According to MACE-MPA-0+D3(BJ) (machine-learned potential), Ag2ZnGeS3Te [Cm] (remark: without LO-TO splitting) has a top optical phonon of 334 cm⁻¹.

According to DFT (r2SCAN), tetragonal Al<sub>2</sub>BAs<sub>3</sub> [I-4m2] ((001) biaxial strain, ε = +1.5%) has a volume of 20 Å³ per atom.